Computed values

AuAl in P21/m, antisite disorder, long-range order parameter 0.00, where 1 is ordered and 0 random
functional: DFT (PBEsol)
remark: the perfect host distorts too; the lattice partly rebuilt itself on relaxing; a cell changed shape, which a film might not allow; not fully relaxed
typical Al–Al nearest-neighbor distance: 2.81 angstrom
typical shortest Al–Au distance for each Al atom: 2.55 angstrom
typical Au–Au nearest-neighbor distance: 2.82 angstrom

amorphous solid LiAl, melt-quenched
functional: DFT (PBEsol)
remark: a learned potential made the glass
typical Al–Al nearest-neighbor distance: 2.66 angstrom
typical Al→Li NN distance: 2.69 angstrom
typical Li–Li nearest-neighbor distance: 2.74 angstrom

Ti3Al in P6_3/mmc, randomly distributed Ti vacancies, 6.2 per 100 lattice sites, or 8% of the Ti sites
functional: DFT (PBEsol)
typical Al–Al nearest-neighbor distance: 3.91 angstrom
typical shortest Al–Ti distance for each Al atom: 2.75 angstrom
typical Ti–Ti nearest-neighbor distance: 2.78 angstrom

ZrAl in Cmcm, zirconium atoms randomly occupying aluminum lattice sites, 6.2 per 100 lattice sites, or 12% of the Al sites
functional: DFT (PBEsol)
typical Al–Al nearest-neighbor distance: 2.64 angstrom
typical shortest Al–Zr distance for each Al atom: 2.86 angstrom
typical Zr–Zr nearest-neighbor distance: 3.01 angstrom

PtAl in P2_13, randomly distributed Al vacancies, 6.2 per 100 lattice sites, or 12% of the Al sites
functional: DFT (PBEsol)
typical Al–Al nearest-neighbor distance: 2.94 angstrom
typical shortest Al–Pt distance for each Al atom: 2.54 angstrom
typical Pt–Pt nearest-neighbor distance: 2.93 angstrom

PdAl in P2_13, site-exchange disorder, long-range order parameter 0.75, where 1 is ordered and 0 random
functional: DFT (PBEsol)
typical Al–Al nearest-neighbor distance: 2.76 angstrom
typical shortest Al–Pd distance for each Al atom: 2.50 angstrom
typical Pd–Pd nearest-neighbor distance: 2.78 angstrom

W2N in I41/amd, randomly placed Al atoms on W sites, 3.1 per 100 lattice sites, or 5% of the W sites
functional: DFT (PBEsol)
typical Al–Al nearest-neighbor distance: 3.91 angstrom
typical shortest Al–N distance for each Al atom: 2.01 angstrom
typical shortest Al–W distance for each Al atom: 2.70 angstrom
typical N–N nearest-neighbor distance: 2.85 angstrom
typical shortest N–W distance for each N atom: 2.10 angstrom
typical W–W nearest-neighbor distance: 2.71 angstrom

HfAl in Cmcm, site-exchange disorder, long-range order parameter 0.00, where 1 is ordered and 0 random
functional: DFT (PBEsol)
remark: the lattice partly rebuilt itself on relaxing; a cell changed shape, which a film might not allow
typical Al–Al nearest-neighbor distance: 2.68 angstrom
typical shortest Al–Hf distance for each Al atom: 2.82 angstrom
typical Hf–Hf nearest-neighbor distance: 2.93 angstrom

Ni5Al3 in Cmmm, randomly placed Ni vacancies, 6.2 per 100 lattice sites, or 10% of the Ni sites
functional: DFT (PBEsol)
remark: a cell changed shape, which a film might not allow
typical Al–Al nearest-neighbor distance: 2.78 angstrom
typical shortest Al–Ni distance for each Al atom: 2.38 angstrom
typical Ni–Ni nearest-neighbor distance: 2.45 angstrom

Mo3Al in Pm-3n, aluminum atoms randomly occupying molybdenum lattice sites, 12.0 per 100 lattice sites, or 16% of the Mo sites
functional: DFT (PBEsol)
typical Al–Al nearest-neighbor distance: 2.72 angstrom
typical shortest Al–Mo distance for each Al atom: 2.71 angstrom
typical Mo–Mo nearest-neighbor distance: 2.43 angstrom

amorphous Mo65Al35, melt-quenched
functional: DFT (PBEsol)
remark: a learned potential made the glass
typical Al–Al nearest-neighbor distance: 2.63 angstrom
typical Al→Mo NN distance: 2.61 angstrom
typical Mo–Mo nearest-neighbor distance: 2.54 angstrom

ZrN in Fm-3m, aluminum atoms randomly occupying zirconium lattice sites, 12.0 per 100 lattice sites, or 24% of the Zr sites
functional: DFT (PBEsol)
typical Al–Al nearest-neighbor distance: 3.04 angstrom
typical shortest Al–Zr distance for each Al atom: 3.10 angstrom
typical shortest Al–N distance for each Al atom: 2.06 angstrom
typical Zr–Zr nearest-neighbor distance: 3.13 angstrom
typical shortest Zr–N distance for each Zr atom: 2.22 angstrom
typical N–N nearest-neighbor distance: 2.94 angstrom

Re2Al in I4/mmm, randomly distributed Re vacancies, 6.2 per 100 lattice sites, or 9% of the Re sites
functional: DFT (PBEsol)
typical Al–Al nearest-neighbor distance: 2.87 angstrom
typical shortest Al–Re distance for each Al atom: 2.62 angstrom
typical Re–Re nearest-neighbor distance: 2.56 angstrom

amorphous solid ScAl, melt-quenched
functional: DFT (PBEsol)
remark: not fully relaxed; a learned potential made the glass
typical Al–Al nearest-neighbor distance: 2.65 angstrom
typical Al→Sc NN distance: 2.82 angstrom
typical Sc–Sc nearest-neighbor distance: 3.08 angstrom

HfN in Fm-3m, aluminum atoms randomly occupying hafnium lattice sites, 12.0 per 100 lattice sites, or 24% of the Hf sites
functional: DFT (PBEsol)
typical Al–Al nearest-neighbor distance: 3.01 angstrom
typical shortest Al–Hf distance for each Al atom: 3.08 angstrom
typical shortest Al–N distance for each Al atom: 2.05 angstrom
typical Hf–Hf nearest-neighbor distance: 3.09 angstrom
typical shortest Hf–N distance for each Hf atom: 2.20 angstrom
typical N–N nearest-neighbor distance: 2.91 angstrom

NiAl in Pm-3m, site-exchange disorder, long-range order parameter 0.91, where 1 is ordered and 0 random
functional: DFT (PBEsol)
typical Al–Al nearest-neighbor distance: 2.78 angstrom
typical shortest Al–Ni distance for each Al atom: 2.44 angstrom
typical Ni–Ni nearest-neighbor distance: 2.79 angstrom

amorphous solid IrAl, melt-quenched
functional: DFT (PBEsol)
remark: a learned potential made the glass
typical Al–Al nearest-neighbor distance: 2.71 angstrom
typical Al→Ir NN distance: 2.47 angstrom
typical Ir–Ir nearest-neighbor distance: 2.71 angstrom